First-principles data

When monoclinic Ba2SrMg3O6 [C2, #5] is calculated with mBEEF, the volume is 16.4 Å³ per atom.